compound & symmetry & functional & result \\
\hline
LaRhTl & P$\bar{6}$2m, no. 189 & r2SCAN & avg. Bader vol. (La) 22.2 Å³; avg. Bader vol. (Rh) 23.9 Å³; avg. Bader vol. (Tl) 25.1 Å³ \\
Sc$_{4}$TiCo$_{5}$ & P4/mmm, no. 123 & r2SCAN & avg. Bader vol. (Sc) 10.7 Å³; avg. Bader vol. (Ti) 10.3 Å³; avg. Bader vol. (Co) 19.4 Å³ \\
Hf$_{4}$MnPd & P4/mmm, no. 123 & r2SCAN & avg. Bader vol. (Hf) 18.4 Å³; avg. Bader vol. (Mn) 20.1 Å³; avg. Bader vol. (Pd) 22.1 Å³ \\
Y10Al3Bi3 & P-62m & r2SCAN & avg. Bader vol. (Y) 20.7 Å³; avg. Bader vol. (Al) 39.4 Å³; avg. Bader vol. (Bi) 42.2 Å³ \\
Ta$_{2}$Mo & I4/mmm, no. 139 & r2SCAN & avg. Bader vol. (Ta) 16.8 Å³; avg. Bader vol. (Mo) 17.8 Å³ \\
Zr$_{4}$FeN$_{2}$ & Cmcm, no. 63 & r2SCAN & avg. Bader vol. (Zr) 14.4 Å³; avg. Bader vol. (Fe) 22.4 Å³; avg. Bader vol. (N) 12.9 Å³ \\
Na2Pt(OH)6 & P-3 & r2SCAN+rVV10 & avg. Bader vol. (Na) 8.0 Å³; avg. Bader vol. (Pt) 12.7 Å³; avg. Bader vol. (O) 15.0 Å³; avg. Bader vol. (H) 2.0 Å³ \\
Sc4GeAs2S & P2/m & r2SCAN & avg. Bader vol. (Sc) 11.1 Å³; avg. Bader vol. (Ge) 29.8 Å³; avg. Bader vol. (As) 29.6 Å³; avg. Bader vol. (S) 26.6 Å³ \\
Ba$_{2}$Pd$_{4}$Sn$_{3}$Sb & P$\bar{4}$m2, no. 115 & r2SCAN & avg. Bader vol. (Ba) 26.2 Å³; avg. Bader vol. (Pd) 23.6 Å³; avg. Bader vol. (Sn) 24.3 Å³; avg. Bader vol. (Sb) 26.6 Å³ \\
Co$_{2}$S$_{3}$ & R$\bar{3}$, no. 148 & r2SCAN & avg. Bader vol. (Co) 9.2 Å³; avg. Bader vol. (S) 18.6 Å³ \\
C3H6Cl4N3O2P3 & Cmc21 & r2SCAN+rVV10 & avg. Bader vol. (C) 8.2 Å³; avg. Bader vol. (H) 6.4 Å³; avg. Bader vol. (P) 4.2 Å³; avg. Bader vol. (O) 14.3 Å³; avg. Bader vol. (N) 19.2 Å³; avg. Bader vol. (Cl) 31.8 Å³ \\
Ba$_{3}$Pd$_{4}$Zn$_{2}$ & C2/m, no. 12 & r2SCAN & avg. Bader vol. (Ba) 27.9 Å³; avg. Bader vol. (Pd) 27.8 Å³; avg. Bader vol. (Zn) 18.9 Å³ \\